1. ZrMo2O6 (Pnnm): r2SCAN density 6.15 g/cm3, energy above the convex hull of competing phases 98 meV/atom, E_coh per atom 6.33 eV per atom
2. CuTaO3 (C2/m): r2SCAN atomic volume 13.7 Å³ per atom
3. FeRh3Bi12 (R-3), double counting: fixed, bands: pbesol, kelvin: 600: PBEsol+DMFT at 600 K with a fixed double counting magnetic-ion contribution to the states at the poorer edge of the DMFT gap (0 if there is no gap or a wide band sets it) 0.00 %
4. cubic Cs₃RbPb₂Sn₂ (P23, no. 195): r²SCAN+rVV10 E_f -0.39 eV per atom
5. triclinic Zn₃NiTe₅ (P1, no. 1): r²SCAN+rVV10 maximum magnetic moment on an individual atom 0.58 μ_B, J_s 0.00 T, abs(P(E_F)) 0.00 %, lowest energy among non-FM spin configurations, referenced to FM -14 meV per magnetic atom
6. triclinic PbScF₇ (P1̄, no. 2): r2SCAN density 5.14 g/cm3, energy above the convex hull of competing phases 13 meV/atom, E_coh per atom 4.47 eV per atom
7. Ba3MoOSe4 (Pnma): r2SCAN atomic volume 27.9 Å³ per atom
8. tetragonal Ba₃RuNb₄O₁₄F (P4bm, no. 100): r2SCAN maximum magnetic moment on an individual atom 0.59 μ_B, J_s 0.00 T, lowest energy among non-FM spin configurations, referenced to FM -1 meV per magnetic atom
9. monoclinic Lu₂NiMnO₆ (P2₁/c, no. 14): harmonic phonons (r²SCAN+U, with PBEsol+U's Born charges) lowest ω_opt(Γ) (r2SCAN+U, < 0 if imaginary) 77 1/cm, r2SCAN+U wavenumber of the highest optical mode at Γ excluding the non-analytical term 647 1/cm, minimum phonon frequency over cell-doubling q-points calculated with r2SCAN+U (negative values indicate imaginary modes) 63 1/cm, largest imaginary phonon frequency (r2SCAN+U, reported as negative, 0 if none) 0 1/cm, highest r2SCAN+U phonon frequency 673 1/cm, centroid of the r2SCAN+U phonon DOS 353 1/cm
10. monoclinic Bi₂WO₇ (C2, no. 5): r²SCAN+rVV10 calculated energy gap 1.30 eV
11. NaNbO3 (P63/mmc): DD-r²SCANH with spin-orbit coupling calculated energy gap 4.06 eV [experimental value: NaNbO3 (Pbcm): band gap = 3.4 eV (photoconductivity)]
12. LiMn4FeW2O12 (P1): r²SCAN+U E_f -2.12 eV per atom
13. ErH2(BH4) (P-1): HSE06+D3 atomic volume 7.9 Å³ per atom
14. Li3MnAl3O7 (R3m): HSE06 calculated E_g^dir 3.25 eV, density 3.74 g/cm3, energy above the convex hull of competing phases 52 meV/atom
15. MgTe (R-3m): an optimally tuned hybrid (PBE-based, with a spin-orbit correction) min. direct gap minus E_g (optimally tuned hybrid DFT) 0.16 eV
16. Cr2CoGa (P-3m1): r2SCAN atomic volume 12.6 Å³ per atom